Simulation summary

formula  symmetry  theory  result
rhombohedral SrCaU$_{2}$O$_{8}$  R-3m, #166  r2SCAN meta-GGA  mass per unit volume 7.66 g/cm3; energy relative to competing phases 1 meV atom⁻¹; cohesive energy (E$_{coh}$) 6.59 eV/atom
CaEr3Co7Si7  P4/nmm  r2SCAN meta-GGA  volume 14.9 A^3/atom
trigonal La$_{3}$MgGa$_{3}$Ge$_{2}$O$_{14}$  P321, #150  r2SCAN meta-GGA  volume 13.2 A^3/atom
hexagonal Hg$_{3}$Ti$_{6}$N$_{4}$  P6$_{3}$/mmc, #194  r2SCAN meta-GGA  calculated band-gap energy 0.00 eV
monoclinic ThSn$_{2}$O$_{6}$  C2/m, #12  r2SCAN meta-GGA  modulus of elasticity in shear 62 GPa; Young's modulus of elasticity 164 GPa
trigonal Rb$_{2}$NiTeO$_{6}$  P-3m1, #164  r²SCAN+U  weighted surface energy of the Wulff shape 0.31 J/m^2; proportion of the equilibrium particle surface occupied by the dominant facet type 84 %; ECS flatness 1; elongation of the crystal's equilibrium form 4.9; formation energy E$_{f}$ of 5 nm NPs -1.280 eV/atom
NiBe16Si16As32  P1  HSE06 hybrid DFT  calculated E$_{g}$^SOC 1.21 eV
GeSi3C4  Pmn21  HSE06+D3  calculated min. direct gap 3.46 eV; calculated E$_{g}$^SOC 3.19 eV; mass per unit volume 4.08 g/cm3; energy relative to competing phases 83 meV atom⁻¹
orthorhombic CuHgAlTe$_{3}$(100) surface  C222, #21  r²SCAN+rVV10  E$_{surf}$ 0.33 J/m^2
rhombohedral YbY$_{2}$HfSe$_{6}$  R3, #146  HSE06 hybrid DFT  calculated band-gap energy 1.67 eV
tetragonal InGa$_{3}$Te$_{4}$  I422, #97  HSE06 hybrid DFT  calculated band-gap energy 0.20 eV
Li5Ni3N3  P-62m  r2SCAN meta-GGA  energy relative to competing phases -44 meV atom⁻¹; D(E$_{F}$) 0.30 per eV per atom